DFT results

DFT-r2SCAN predicts that Co2 Mn1 Mo1 (P4/mmm) has a permittivity at 633 nm (ε1) of 13 and a permittivity at 633 nm (ε2) of 27.

DFT-r2SCAN gives B6 H2 O13 Sr3 (P-1) an electron density of states mass of 0.62 m_e, an effective density of conduction states at 300 K of 1.2e+19 per cm³, a distance to the next conduction band of 0.52 eV, a hole mass of 9.5 m_e, a hole density of states mass of 12 m_e and an effective density of valence states at 300 K of 1e+21 per cm³.

DFT-r2SCAN predicts that τ-boride Ti<sub>3</sub>Co<sub>20</sub>B<sub>6</sub> has a plasma frequency of 2.46 eV, a rms Fermi velocity of 2.06 ×10⁵ m/s, a resistivity times mean free path of 21.3 ×10⁻¹⁶ Ω m² and a spin polarisation of current of 81 %.

r2SCAN+SOC predicts that Sr4RhTaO8 (Cmmm) has a valence spin splitting of 0.00 meV, a valence spin splitting coefficient α of 0.00 eV Å, a conduction spin splitting of 0.00 meV and a conduction spin splitting coefficient α of 0.00 eV Å.

DFT-r2SCAN predicts that Hf4 Rh1 Ru3 (Pmmm) has an interband ε2 (3 eV) of 15 and an interband ε2 (5 eV) of 14.

DFT-HSE06 gives AgPtO2 (C2/m) a calculated band gap of 1.17 eV.

r2SCAN+rVV10 gives C<sub>16</sub>H<sub>20</sub>O (P-1) an energy of formation of -0.12 eV/atom.

DFT-r2SCAN gives the 99Ru Mössbauer parameters of Al3 Ru1 Y1 (Pm-3m) an isomer shift against Ru metal (Ru) of -0.27 mm/s, a quadrupole coupling (Ru) of 0.21 mm/s, a field gradient Vzz (Ru) of 2.66 ×10²¹ V/m² and a field gradient's asymmetry (Ru) of 0.00.

r2SCAN shifted to the HSE06 gap+SOC gives Bi2 Ca2 Mg1 (Cmc2<sub>1</sub>) a calculated onset above band gap of 0.59 eV, an onset of direct absorption at 10 per μm of 1.77 eV, a direct absorption at 589 nm of 22 per μm and an efficiency of an ideal solar cell 0.5 μm thick by direct absorption of 2.7 %.

DFT-r2SCAN gives Hf2Al3Si2 (C2/m) a unscreened plasma energy of free electrons of 4.55 eV, a least unscreened plasma energy over polarisations of 4.09 eV, a lowest plasmon of 17.53 eV, a sunlight absorbed by an opaque piece of 40 %, a daylight through a 10 nm film of 20 % and a width of hyperbolic range of 0.00 eV.

DFT-r2SCAN predicts that B1 In1 Pt1 Rh2 (P4/mmm) has a reflectance (450 nm) of 54 %, a reflectance (550 nm) of 61 %, a reflectance (633 nm) of 59 % and a reflectance (650 nm) of 58 %.

DFT-HSE06 gives O6 Sc3 Ti1 (P-1) a calculated band gap of 2.29 eV.